First-principles data

Calculations on the (100) surface of Zr3Zn (I4/mmm) with DFT (PBEsol) yield a WF of 3.70 eV. With DFT (r2SCAN), we obtain for the (010) surface of Dy2Ni3Si5 (Ibam) (no spin) a WF of 4.33 eV. With DFT (r2SCAN), we obtain for the (261̄) facet of Zr₂Ni₆Cu intermetallic (C2/m, No. 12) (spin polarization neglected) a WF of 4.03 eV. Calculations on the β-Nb₂C (202̄1) surface (P3̄1m, No. 162) with DFT (r2SCAN) yield a WF of 3.35 eV. Calculations on the (022̄1) facet of Sr₂Rh₃Cu intermetallic (R3̄m, No. 166) with DFT (r2SCAN) yield a WF of 2.99 eV. With DFT (r2SCAN), we obtain for the (110) surface of HfPt8 (I4/mmm) a WF of 5.38 eV. Calculations on the (001) surface of CaPt2Al2 (I4/mmm) with DFT (r2SCAN) yield a WF of 2.66 eV. Calculations on the (101̄0) facet of molybdenum cobalt phosphide (MoCoP₂) (P6₃/mmc, No. 194) (spin polarization neglected) with DFT (r2SCAN) yield a WF of 5.00 eV. With DFT (r2SCAN), we obtain for the (110) facet of tin germanide (SnGe) (F4̄3m, No. 216) a WF of 4.62 eV. Calculations on the (21-30) surface of Zr5CuBi3 (P63/mcm) with DFT (PBEsol) yield a WF of 3.98 eV. With DFT (r2SCAN), we obtain for the (100) facet of Y₅HfRh₆ intermetallic (Immm, No. 71) a WF of 3.63 eV. Calculations on the (112) surface of AgAl2 (I4/mcm) with DFT (r2SCAN) yield a WF of 4.26 eV. Calculations on the (011̄2) facet of Sc₂Ni₃Ir intermetallic (R3̄m, No. 166) (spin polarization neglected) with DFT (r2SCAN) yield a WF of 3.89 eV. Calculations on the (201̄) facet of Mn₄Fe₃Al₂ intermetallic (P1̄, No. 2) with DFT (r2SCAN) yield a WF of 4.32 eV. Calculations on the (131) facet of scandium titanium nitride (ScTi₅N₆) (C2/m, No. 12) with r2SCAN+rVV10 yield a WF of 2.61 eV. With DFT (r2SCAN), we obtain for the (011) surface of Hf3ZnN (Cmcm) a WF of 3.72 eV.